DFT results

* AgHgAsS3 (Cc), -4.5% biaxial strain in the (001) plane: r²SCAN mean electron mass 1.28 m_e
* Cu$_2$GaScO$_4$ (P$\bar{3}$m1): GGA-PBEsol mean electron mass 0.48 m_e
* WS$_2$, sheet, +0.5% biaxial strain in its plane: GGA-PBE mean electron mass 0.30 m_e
* SnSiO$_4$ (P2): GGA-PBEsol mean electron mass 0.46 m_e
* Y$_2$Ga$_3$N$_5$ (R$\bar{3}$m): GGA-PBEsol mean electron mass 0.34 m_e
* Sr$_2$HfTiO$_6$ (Amm2), -1% biaxial strain in the (001) plane: DFT-LDA (remark: doubtful) mean electron mass 2.15 m_e
* SnIn$_2$ZrO$_6$ (R32): r²SCAN (remark: doubtful) mean electron mass 0.91 m_e
* SnHfSi$_2$O$_8$ (Imm2), on the lattice of SnGeSi2O8: GGA-PBEsol mean electron mass 0.39 m_e
* CdSn$_3$O$_4$ (P4mm): LAK mean electron mass 0.91 m_e
* In$_3$AlP$_4$ (Pm), on the lattice of In3AlAs4: rev-vdW-DF2 mean electron mass 0.04 m_e
* Mg$_3$ZnSe$_4$ (R$\bar{3}$m): rev-vdW-DF2 mean electron mass 0.24 m_e
* AgAlPt3O8 (No. 160), under biaxial strain of +2% in the (0001) plane: GGA-PBE (remark: doubtful) mean electron mass 1.26 m_e